Simulation summary

r²SCAN+rVV10 run on one Mo adatom on unsupported monolayer graphene bearing a divacancy in the 555-777 configuration, at the first-order saddle point of the penetration path (remark: the spin state depends on the k-mesh; the saddle is unconfirmed) finished: Hirshfeld spin moment of Mo = 1.20 μ_B, total spin moment of the cell = 2 μ_B
r²SCAN+rVV10 run on Mo adatom on a free-standing GaSe monolayer containing a single top-layer Se vacancy, at the first-order saddle point of the penetration path (remark: the spin state depends on the k-mesh; the top is a crossing of two electronic states) finished: Hirshfeld spin moment of Mo = 3.87 μ_B, total spin moment of the cell = 2 μ_B